KLiAl2Sb2 (P-6m2) was studied in r2SCAN+rVV10, where its electron density-of-states effective mass equals 0.70 m_0, its m*e along the lightest axis equals 0.37 m_0, its m*e along the heaviest axis equals 0.67 m_0, its vertical energy gap from the conduction band edge to the next band up equals 1.34 eV, its hole DOS mass equals 1.46 m_0 and its hole effective mass in the lightest direction equals 0.14 m_0.